DFT results

2H-barium manganite in #194 by r²SCAN+U+rVV10 -> formation energy -2.56 eV/atom
CsMnCu3As2 in #62 by r²SCAN+rVV10 -> formation energy -0.30 eV/atom
Ce2AsO2 in #164 by r2SCAN -> formation energy -2.97 eV/atom
Au2Sn4P3 in #166 by r2SCAN -> formation energy -0.04 eV/atom
LaGa2H in P-6m2 by r2SCAN -> formation energy -0.69 eV/atom
LiHfSe2 in #156 by r2SCAN -> formation energy -1.40 eV/atom
β-molybdenum diboride in #166 by PBE -> formation energy -0.45 eV/atom [lab value: MoB2 (hexagonal, P6/mmm): formation enthalpy -96.3 kJ/mol (298 K)]
Fr2IBr5 in P21/m by r²SCAN+rVV10 -> formation energy -1.08 eV/atom
K6MgSi8 in #167 by r2SCAN -> formation energy -0.09 eV/atom
SrCaS2 in R-3m by PBE -> formation energy -2.16 eV/atom
Ba7Mo2Tc4O21 in #166 by r²SCAN+U -> formation energy -2.59 eV/atom
La2MnPoO6 in Fm-3m by PBE+U -> formation energy -2.28 eV/atom